Calculations on PbSiGe$_2$ (R3m, #160) with DFT (PBEsol) yield a volume per atom of 26 A^3/atom.